First-principles data

compound; case; method; remark; result
a C dangling bond (backed by three Si) near the interface of Al2O3 on 4H-SiC(0001); 1.0 Å into the 4H-SiC from interface 2, the C face, (000-1), of 4H-SiC against Al2O3, total charge 0, reaction: C-H → bare C + H in a nearby bond; RPBE + transition-state theory with a kT/h prefactor; "one path at one site in one model; the same calculation in HSE06 missed its lab check"; "common logarithm of the forward rate coefficient in s⁻¹, with zero-point correction, at 125 °C -22.0; common logarithm of the forward rate coefficient in s⁻¹, with zero-point correction, at 400 °C -7.5"
Si dangling bond backed by three C near the nitrided SiO2/4H-SiC interface on the polar faces; 0.7 Å into the 4H-SiC from interface 1, the Si face, (0001), of 4H-SiC against nitrided SiO2, total charge 0, reaction: Si• + H2O → Si-OH + H; r²SCAN + transition-state theory with a kT/h prefactor; "one path at one site in one model; the bonds that change differ from those named; not checked against measurements"; "common logarithm of the forward rate coefficient in s⁻¹, with zero-point correction, at 125 °C 5.6; common logarithm of the forward rate coefficient in s⁻¹, with zero-point correction, at 400 °C 8.8; log10 of the ZPE-corrected reverse rate constant in s⁻¹ at 125 °C 2.4; log10 of the ZPE-corrected reverse rate constant in s⁻¹ at 400 °C 6.9"